Calculated properties

(GaxSb1−x)2O3 (x = 0.75) (C2/m, monoclinic), configurationally random alloy by HSE06 (remark: The cell didn't keep the structure that is given, since its atoms moved up to 1.4 Å from their sites, so its values are those of a distorted form) → computed bandgap 2.86 eV
RbPt2S3 (R-3m, rhombohedral), substitutional arsenic impurity at the sulfur site by r2SCAN with HSE06 band edges → E_ZPL (hole capture, initial charge -1) 1.12 eV, Franck–Condon shift for hole capture at charge -1 0.24 eV, mean phonon energy of the q → q + 1 hole-capture transition with q = -1 18 meV, lower limit on the Huang–Rhys factor for hole capture by a center of charge -1 13.3, classical barrier ΔE_b for non-radiative hole capture in the -1 charge state 0.80 eV, peak emission energy E_em for hole capture at charge -1 (if radiative) 0.88 eV
LuRh3B (Pm-3m), (111) surface, ending in B over LuRh3 by r2SCAN → work function Φ 4.84 eV
KRaGdWO6 (F-43m, cubic), V_O migration, ion charge: -2, path: the easiest by r2SCAN on a learned potential's paths → barrier height for migration 1.46 eV
GaCrTeO6 (P42nm, tetragonal), (100) face, terminated by 3 O, with GaCrTe beneath by r2SCAN+U → position of filled surface states above the valence band edge 0.93 eV, surface LUMO depth below the bulk conduction band minimum 0.25 eV, mean tensile surface stress (τ_11 + τ_22)/2 1.4 N/m
GeSb4S7 (P21/m, monoclinic), substitutional tellurium impurity at the antimony site, on the 2e position, fractional coordinates 0.42, 0.25, 0.88 by r2SCAN+rVV10 with HSE06 band edges → (-1/+1) CTL above the VBM 1.21 eV, (-1/+1) CTL below the CBM 0.42 eV
Al2Se3 (Cc, monoclinic), substitutional bromine impurity at the selenium site, Wyckoff site 4a, x = 0.14, y = 0.42, z = 0.36 by r2SCAN+rVV10 with HSE06 band edges → E_ZPL (hole capture, initial charge -1) 2.12 eV, Franck–Condon shift for hole capture at charge -1 0.79 eV, mean phonon energy of the q → q + 1 hole-capture transition with q = -1 35 meV, lower limit on the Huang–Rhys factor for hole capture by a center of charge -1 22.9, classical barrier ΔE_b for non-radiative hole capture in the -1 charge state 0.55 eV, peak emission energy E_em for hole capture at charge -1 (if radiative) 1.32 eV
Ca3Ga2Ge4O14 (C2, monoclinic), (100) face, O-terminated, with Ca beneath by r2SCAN → surface energy σ 0.93 J m-2
o-HfO2 (Pca21, orthorhombic), substitutional aluminum impurity at the hafnium site by HSE06 → μ_spin(q = 0) 1 μB, μ_spin(q = -1) 0 μB
ZrSnTe (P4/nmm, tetragonal), Si in dilute solid solution by r2SCAN (remark: it replaces Sn; with a chemical potential of -0.2 eV for the replaced atom) → solution enthalpy referenced to the pure solute element -0.25 eV
HgZnS2 (P-4m2), S on Zn's site by r2SCAN with HSE06 band edges → (+1/+2) CTL above the VBM 0.16 eV, (+1/+2) CTL below the CBM 1.37 eV, (0/+1) CTL above the VBM 0.64 eV, (0/+1) CTL below the CBM 0.90 eV, (-1/0) CTL above the VBM 1.43 eV, (-1/0) CTL below the CBM 0.11 eV
rocksalt MgO, pair made of a substitutional lithium impurity at the magnesium site and a substitutional fluorine impurity at the oxygen site by r2SCAN → lowest energy found at a separation of 3.64 Å relative to the nearest-neighbor pair (charge state 0) 0.42 eV, lowest energy found at a separation of 4.7 Å relative to the nearest-neighbor pair (charge state 0) 0.38 eV
C8H16Mn3N6O16 (P-1, triclinic), (110) face, terminated by half a plane of H, with half a plane of H and OH beneath by r2SCAN+U+rVV10 → Δz of surface H (positive away from the slab center) -0.80 Å
BaYAgTe3 (Cmcm, orthorhombic), substitutional magnesium impurity at the yttrium site by HSE06 → (-1/0) CTL above the VBM 0.02 eV, (-1/0) CTL below the CBM 1.34 eV
C7H8MnN4O3 (P-1, triclinic) by r2SCAN+rVV10 → depth of the monolayer conduction band minimum below the vacuum level 2.12 eV, M_tot (monolayer) 0.00 μB per formula unit, vertical distance between the top and bottom atoms of a layer 5.53 Å, stacking period per layer in the parent crystal 6.08 Å, shortest interatomic distance between layers 1.87 Å
TiNbGaC (P63/mmc, hexagonal), configurationally random alloy by r2SCAN → ΔH_mix -22.3 meV/atom, regular solution parameter Ω -0.178 eV per shared site, crystal density 6.60 g/cc, unit-cell volume increase over the Vegard value -0.3 %